Computed values

ωB97M-V without VV10//ωB97X-D3(BJ) run on gaseous AlCl2(NSi2H6), name: dichloro(disilylamido)aluminium finished: μ_tot = 0.93 D
r²SCAN+rVV10 run on monolayer h-BN, reaction MoCl5 → MoCl4* + Cl* (dissociative adsorption), 1.35 nm² cell finished: theoretical energy gap of the unreacted thin slab including surface states = 5.60 eV
transition-state theory on r²SCAN+rVV10 run on OSG (SiCOH) with a Si-CH2-Si to Si-O-Si ratio of 1:3 (Si32C16O48H32 cell), reaction Si-C + NH3 → Si-NH2 + H-C of one molecule with one Si-C bond, single typical site: bond length 1.87 Å, Si under attack with 2 O and 2 C neighbors, departing C with 2 H and 2 Si neighbors and angles to the bond of 109°, 110° and 111° (remark: not checked against measurements; the glass is a bond-switching model; no tunnelling or back reaction) finished: log10 of the frequency factor in s⁻¹ at 25 °C, zero-point term included = 12.1, log₁₀ of the elementary-step rate constant in s⁻¹ once the molecule has reached the bond, at 400 °C = -9.1, log₁₀ k_eff (effective rate per bond in s⁻¹, equilibrium with 1 bar gas, 400 °C) = -11.5, log10 of the frequency factor in s⁻¹ at 400 °C, zero-point term included = 10.9, log₁₀ of the elementary-step rate constant in s⁻¹ once the molecule has reached the bond, at 900 °C = -1.0, log₁₀ k_eff (effective rate per bond in s⁻¹, equilibrium with 1 bar gas, 900 °C) = -4.2
r2SCAN run on InPtCa (No. 62), geometry optimized at the r²SCAN level, axis convention b < a < c finished: ρλ along the a axis at constant λ = 19.3 ×10⁻¹⁶ Ω m², product of bulk resistivity and electron mean free path for current along b, with constant mean free path = 11.7 ×10⁻¹⁶ Ω m², c-axis ρ₀λ figure of merit in the constant-mean-free-path approximation = 23.9 ×10⁻¹⁶ Ω m², ρ0λ from the directionally averaged conductivity in the constant-mean-free-path approximation = 16.8 ×10⁻¹⁶ Ω m²
ωB97X-D3(BJ) run on gaseous TaCl2I⁺, doublet, cation of: dichloroiodotantalum finished: zero point energy (ZPE) = 0.088 eV
transition-state theory on r²SCAN+rVV10 run on amorphous SiO2 with 4.1 OH per nm², carrying the product of Ru(chd)(CO)3 → Ru(chd)(CO)2* + CO, H2 adsorbed, 1.45 nm² cell, gas at 10 Pa (remark: not checked against measurements; one patch of a glass that a learned potential made; the precursor's own reaction is doubtful; the slab has a lower form) finished: log10 θ_mol,eq (fractional, non-reactive) at 250 °C = -7.6
binary-encounter-Bethe (BEB) theory on Hartree-Fock orbitals with an ωB97M-V threshold run on gaseous Ta(NMe2)5, name: pentakis(dimethylamido)tantalum (PDMAT) (remark: not checked against measurements; Hartree-Fock's electronic state may differ from DFT's) finished: total electron impact ionisation cross-section at 50 eV = 40.5 Å², total electron impact ionisation cross-section at 70 eV = 43.3 Å², total electron impact ionisation cross-section at 100 eV = 42.4 Å², total electron impact ionisation cross-section at 200 eV = 33.9 Å², total electron impact ionisation cross-section at 500 eV = 20.0 Å², total electron impact ionisation cross-section at 1000 eV = 12.1 Å²
optB88-vdW//rev-vdW-DF2 run on Ti(N(CH3)2)* → Ti* + N(CH3)2* on the Al-terminated Al3Ti(110) surface (remark: the same calculation in rev-vdW-DF2 missed its lab check; the program warned about an electronic state) finished: activation energy from the adsorbed reactant = 0.87 eV
r2SCAN run on reduced-density amorphous InGaZnO4 (ρ = 4.75 g cm⁻³), O atom (bonded to 2 In, 1 Ga and 1 Zn; 3.42 Å from the defect) at an O vacancy (charge 0; the missing O was bonded to 1 In and 2 Ga; nearest metals Ga at 1.5 Å, In at 1.9 Å, Ga at 2.7 Å, Zn at 3.2 Å and Zn at 3.3 Å) (remark: not checked against measurements; a learned potential made the glass; with the core hole its sign may differ) finished: initial-state contribution to the O 1s binding energy shift from the average over O atoms in the defect-free film = 0.17 eV, O 1s binding energy shift in the initial-state approximation, relative to the same atom without the defect = 0.03 eV
B2GP-PLYP-D3(BJ)//ωB97X-D3(BJ) run on the gas-phase dissociation MnCp(NH2) → MnCp + NH2 (remark: not checked against measurements) finished: dissociation energy at 0 K = 3.24 eV
PBEsol run on (0001) surface of β-Si3N4 bearing 6.0 NH2 and 6.0 NH per square nanometer, band of the symmetric N-H stretch of weakly hydrogen-bonded NH2 bonded to Si (2 modes per cell) at the reacting site after the step N-H* + Hf(MeCp)2Me(OMe) → N-Hf(MeCp)2(OMe)* + CH4, in-plane cell area of 1.5 nm² (remark: the product may have lower forms) finished: average length of the stretching bonds = 1.024 angstrom
RPBE on r²SCAN+rVV10 geometries run on single Sr adatom on a free-standing pristine 1T-HfSe2 monolayer (remark: not checked against measurements; may not be converged) finished: through-plane migration barrier across the sheet from the landing site = 4.61 eV
r²SCAN+rVV10 run on free-standing rutile (P42/mnm) TiO2(100) slab with 6 cation layers, uncovered surfaces (remark: not checked against measurements) finished: mean surface M–(μ_2-O) bond distance = 1.84 angstrom, average Bader charge of 2-fold coordinated surface O = -1.06 e, mean surface M–(μ_3-O) bond distance = 1.99 angstrom, average Bader charge of 3-fold coordinated surface O = -1.20 e
rev-vdW-DF2 run on the reaction SiClF2* → SiF2* + Cl* on Si-terminated tetragonal WSi2(112) (remark: the saddle has no imaginary mode on a rigid slab; the surface itself rearranges) finished: r(Si···Cl) of the scissile bond in the transition structure = 2.74 angstrom, Bader charge on the adsorbate in the transition state (net) = -0.71 e, ZPE correction to the forward barrier = -0.02 eV
RPBE run on single chlorine atom on the (111) face of silver (remark: the same calculation in r2SCAN+rVV10 missed its lab check on barriers) finished: lowest-barrier direction's hop activation energy = 0.053 eV
r²SCAN+rVV10 run on α-AlF3(01-12) at the pentacoordinated surface site, ligand transfer F* + AlCl(CH3)2 → CH3* + AlFCl(CH3), which hands CH3 to a top Al atom (originally bonded to 5 F), surface area of 1.92 nm² per cell (remark: the saddle may be that of another motion) finished: carbon-aluminum distance in the transition-state geometry, for the bond that forms = 2.02 angstrom, aluminum-fluorine distance in the transition-state geometry, for the bond that forms = 1.77 angstrom, Al-C separation at the saddle point (bond broken in the reaction) = 2.39 angstrom, lower bound on the barrier's imaginary frequency along the reaction coordinate at the transition state = 89 cm-1
r2SCAN run on MoSi2 (molybdenum disilicide) (No. 139), free-standing 1.78 nm thick (101) film, 18 atomic layers, Si termination top and bottom, bulk-truncated d12(Si–Mo) = 0.99 Å (remark: not checked against measurements) finished: per-atom excess energy E_exc vs. bulk (0 K) = 0.219 eV/atom, (E − E_bulk)/A at 0 K (A the nominal surface area) = 2.33 J/m^2
HSE06 on r²SCAN geometries run on amorphous Ga-Zn mixed oxide with a molar Ga-to-Zn ratio of 1:5, O atom (bonded to 1 Ga and 2 Zn; 2.94 Å from the defect) at an O vacancy holding one H (charge -1; as H on metal; the missing O was bonded to 4 Zn; nearest metals Zn at 1.8 Å, Zn at 1.8 Å, Zn at 2.2 Å, Zn at 2.7 Å and Zn at 3.3 Å) (remark: such values missed their lab check; a learned potential made the glass; metals trap two of the electrons, and in HSE06 such forms are almost never as stable as charge +1) finished: oxygen-17 quadrupolar coupling C_Q = 5.21 MHz
PBE0-D3(BJ)//ωB97X-D3(BJ) run on the gas-phase dissociation HfCp(OH) → HfCp + OH (remark: not checked against measurements) finished: dissociation energy at 0 K = 5.61 eV
HSE06 (partly with r²SCAN force constants) + T-matrix and Boltzmann transport run on zinc-blende indium phosphide, Sc-on-In substitution, 1 × 10²⁰ neutral defects per cubic centimeter (remark: the same calculation in r2SCAN missed its lab check) finished: relative lowering of the 300 K lattice thermal conductivity = 58 %, additional thermal resistivity at room temperature = 19 m K/kW
rev-vdW-DF2 run on CHCHC(CHC)CHCH + O → CHCHC(CHC)CHC + OH reaction with all species adsorbed on Co(0001) (remark: not checked against measurements) finished: reaction energy with each species adsorbed separately = 0.30 eV
rev-vdW-DF2 run on a parallel bilayer of ZrS2 on GaSe in AbbA CaB stacking, sites lettered from the bottom, anions in capitals, strained to a common lattice (remark: not checked against measurements) finished: theoretical energy gap = 0.57 eV
r²SCAN+rVV10 run on Si32P4O74 supercell representing PSG with Si/P = 8, reaction P-O + H2O → P-OH + H-O of one molecule with one P-O bond, one typical bond, r = 1.59 Å, θ(P–O–P) = 133°, nearest neighbors of attacked P: 4 O, of leaving O: 2 P (remark: this method missed its lab check on reaction energies; the glass is a bond-switching model) finished: reaction free energy (25 °C, 1 bar of each gas) = 0.36 eV, reaction free energy (400 °C, 1 bar of each gas) = 0.98 eV, reaction free energy (900 °C, 1 bar of each gas) = 1.77 eV
r2SCAN run on ZrO2, tetragonal, S.G. P42/nmc, cation sites 12.5% La and 12.5% Ta, zero external stress, random alloy modelled by one Zr24La4Ta4O64 SQS (remark: not checked against measurements) finished: smallest pseudocubic lattice constant = 5.172 angstrom, intermediate pseudo-cubic cell parameter = 5.182 angstrom, largest pseudocubic lattice parameter = 5.265 angstrom
ωB97M-V//ωB97X-D3(BJ) run on gaseous TiF2, name: titanium difluoride finished: lowest-energy spin multiplicity = 3
ωB97M-V//ωB97X-D3(BJ) run on gas-phase dissociation SiMe3(CH2Ph) → SiMe2(CH2Ph) + CH3 (remark: not checked against measurements) finished: dissociation energy at 0 K = 4.02 eV
RPBE//rev-vdW-DF2 run on step H2O* + Cl* → HCl* + OH* on NbSi2(10-12) with Si termination finished: transition-state energy relative to the separately adsorbed reactants = 0.77 eV
HSE06 run on H interstitial in 5:1:6 (In:Ga:Zn) amorphous In-Ga-Zn oxide, simulation cell of 162 atoms, sample ID 1, Fermi level at the conduction band bottom, energies vs. ½H2 (remark: a learned potential made the glass; the activation energy is too high, to judge by measurements) finished: combined formation (lowest) and long-range migration energy, E_f + Eb, in the +1 charge state = -0.10 eV
RPBE-D3//r²SCAN+rVV10 run on AlCl3 adsorbed on bare Si0.5Ge0.5(100), with buckled dimers (p(2×2)), coverage 0.82 per nm², intact (remark: the same calculation in r2SCAN+rVV10 missed its lab check; one random arrangement of the alloy) finished: adsorption energy using one-half the total energy of free Al2Cl6 as the zero = -1.12 eV
LAK on r²SCAN geometries run on amorphous In-Ga-Zn oxide (In:Ga:Zn = 2:1:1), In atom (bonded to 6 O at 2.11 to 2.46 Å), defect-free, quenched sample 7 (remark: such values missed their lab check, which had only other elements; a learned potential made the glass) finished: ¹¹⁵In quadrupolar coupling constant C_Q = 165 MHz
ωB97M-V//ωB97X-D3(BJ) run on loss of F⁻ from HfFCl on gas-phase electron attachment to leave neutral HfCl (remark: not checked against measurements) finished: thermodynamic threshold energy at 0 K = 3.48 eV
harmonic transition-state theory on RPBE//rev-vdW-DF2 run on reaction Mo(CH2CHCH2)Cp(CO)2* → Mo(CH2CHCH2)(CO)2* + (Cp)* on Mo(110) precovered with 1.7 CH2CHCH2 per nm², in-plane cell area 1.75 nm² (remark: an adsorbed state may be short-lived; a lower path may have been missed; only an estimate, as no saddle converged; may be too fast, as any rise to the separated fragments isn't counted; DFT didn't follow the whole path) finished: log10 of the forward rate constant in s⁻¹ at 200 °C = -13.5, log10 of the forward rate constant in s⁻¹ at 300 °C = -8.6, log10 of the forward rate constant in s⁻¹ at 400 °C = -5.2